First-principles data

* monoclinic Cd2Sn2PSb3 [C2], substitutional In on the Sn site (InSn), 1 in 8: LDA calculated HOMO-LUMO energy gap ΔEHL 0.000 eV
* Ba2P [Cmce], Sr substituting for Ba, 1 in 16: PBEsol ΔE_sub 0.01 eV
* U2N2Te [I4/mmm], (101) surface, 3.7 Å film: HISS net magnetization 0.80 Bohr magnetons per atom
* RbLi2BiCl6 [R-3], (11-20) surface, 6.6 Å film: HISS (remark: doubtful: the cells may differ in a second way, such as a distortion that only some of them made, so their differences needn't come from the stated change) E_vac − E_CBM 3.11 eV
* monoclinic PbC2N2S2 [C2/c], neutral N-on-C antisite defect (NC), 28-atom cell: r2SCAN total spin moment ms of the cell 1 μB, largest local magnetic moment (spin contribution) 0.698 μB
* (100)-oriented orthorhombic Ni5Sn surface [Cmmm], 3.7 Å film: PBEsol+DMFT max. long-lived d moment (PM state) 0.399 μB, maximum equal-time d-shell moment 1.022 μB, quasiparticle mass renormalization 2.694
* (100)-oriented tetragonal CaAu2In2 surface [I4/mmm], 8.6 Å film: r2SCAN workfunction 3.93 eV
* orthorhombic Ti4Al3 [Cmmm], neutral vacant Al site (VAl), 28-atom cell: HISS D(E) averaged from about 0.4 eV below to about 0.4 eV above EF 0.478 states/eV per atom
* (100)-oriented orthorhombic BaSrSi surface [Pnma], 4.2 Å film: BLYP ionization energy 1.98 eV
* orthorhombic PbFe2HfO6 [Amm2]: HSE06 (remark: not the ground state) heat of formation -2.01 eV atom⁻¹
* trigonal MnFe [P-3m1]: PBEsol heat of formation 0.03 eV atom⁻¹
* TiZn3, (0001) slab, about 8 Å thick, with Cd for the outermost Zn: r2SCAN (remark: doubtful) workfunction 4.13 eV
* tetragonal Sn2TiO4 [P42/mbc], substitutional As on the Ti site (AsTi), 1 in 4: LAK (remark: doubtful: it includes the strain energy of another functional's geometry) ΔE_sub 7.44 eV
* trigonal TiWCN [P3]: HSE06 D(E) averaged from about 0.4 eV below to about 0.4 eV above EF 0.267 states/eV per atom
* (001)-oriented orthorhombic HfNb2Sb surface [Cmcm], 7.1 Å film: r2SCAN D(E) averaged from about 0.2 eV below to about 0.2 eV above EF 0.880 states/eV per atom
* tetragonal Zr2MoRh [P4/mmm]: HSE06 D(E) averaged from about 0.4 eV below to about 0.4 eV above EF 0.640 states/eV per atom